First-principles data

BaCuScSe₃ in #12 / HSEsol / ΔEf -1.63 eV atom⁻¹